Simulation summary

* ZrTi$_{3}$NbN$_{5}$ (space group I4mm), +1.5% biaxial strain in the (001) plane: DFT (LDA) electronic density of states near the Fermi level (within about 0.2 eV) 0.447 states/eV per atom
* half-Heusler YAuSn (space group F$\bar{4}$3m): DFT-HSE06 calculated lowest direct bandgap 1.689 eV
* In$_{5}$AlP$_{4}$As$_{2}$ (space group P3m1): DFT-PBEsol formation energy per atom -0.23 eV per atom
* V$_{3}$NbC$_{4}$ (space group Cmmm): PET-OMat-S (machine-learned potential) formation energy per atom -0.44 eV per atom
* MoSSe, two-dimensional structure, -1% biaxial strain in its plane: DFT-PBEsol calculated energy gap 1.70 eV
* tungsten sulfide selenide (space group Cm), +2% biaxial strain in the (001) plane, other dimensions held: PBE+D3(BJ) strain-induced change in total energy 11.80 meV atom⁻¹, direction-averaged in-plane stress σ$_{ip}$ (positive for tension) 4.971 GPa
* Sb$_{3}$Ga$_{3}$N$_{4}$As$_{2}$ (space group P3m1): DFT-PBEsol formation energy per atom 0.27 eV per atom
* HTiS$_{2}$ (space group Cmcm): DFT (LDA) mean atomic volume 14.2 Å³ per atom
* ScYSi$_{2}$O$_{7}$ (space group C2): DFT-PBE crystal density 3.662 g/cm3, mean NN distance 1.739 Å, cell length a 6.748 Å, b-axis length 8.768 Å, cell length c 4.731 Å, β angle of the conventional unit cell 101.9 degrees
* MoAg (space group Cmmm), +2% uniaxial strain along [001]: DFT-PBEsol mean atomic volume 15.8 Å³ per atom
* W6NiZn (space group Pm-3): DFT (LDA) electronic density of states near the Fermi level (within about 0.2 eV) 0.738 states/eV per atom
* ZnAl$_{2}$P$_{2}$I$_{2}$ (space group C2), +2% biaxial strain in the (001) plane: DFT-PBE cell length a 8.182 Å, b-axis length 11.83 Å, cell length c 5.800 Å, crystal density 3.530 g/cm3, mean NN distance 2.447 Å, shortest P nearest-neighbour distance 2.314 Å